First-principles data

## trigonal Zn6SSe5 in P3m1
r2SCAN results
calculated band gap: 1.9 eV

## tetragonal Mg3BeAs2O in P4/mmm
AM05 results
volume: 19 Å³ per atom

## L10 PdCu in P4/mmm
PBEsol results
remark: doubtful
density of states within about 0.4 eV of the Fermi level: 1.111 states/eV per atom

## Ca2MnI6 in P-31m
r²SCAN+rVV10 results
lowest optical phonon at the zone centre (negative if imaginary): 35.71 cm⁻¹